Hf6CN5 [P-3m1] was studied in WC, where its electronic density of states near the Fermi level (within about 0.4 eV) equals 0.271 states/eV per atom.